First-principles data

compound, symmetry, system, experiment, method, net spin moment [μB per atom]
CrGeTe2, #58, -, -, BLYP, 1.00
nickel, #225, -, saturation moment per atom = 0.6 μB (fcc), rSCAN, 0.72
CuAgCr2Ti2S8, Imm2, +3% uniaxial strain along [100], -, GGA-PBEsol, 0.43
FeV, #65, -, "FeV (CuZn type, Pm-3m): saturation moment per atom = 0.49 μB (0 K, ordered state)", GGA-PBEsol, 0.00
ilmenite-type MnGeO3, R-3, +1.6% biaxial strain in the (0001) plane, -, GGA-PBEsol, 0.00
B2C3Gd4, #55, -, -, PBE+U, 3.28
Cd2CuMn, #123, (001) in-plane biaxial strain of -1.2%, -, GGA-PBEsol, 0.94
AlCo2Ni, #139, -, -, GGA-PBEsol, 0.69
Co2CuNi, #8, -, -, GGA-PBE, 0.93
Co3SeSn2Te, #160, "under biaxial strain of -4.5% in the (10-10) plane, other dimensions fixed", -, GGA-PBEsol, 0.00
AlTe4V, -, "two-dimensional crystal, under an in-plane biaxial strain of +1.6%", -, GGA-PBEsol, 0.17
silver chromite, #12, (010) in-plane biaxial strain of -0.75%, -, DFT-LDA, 0.00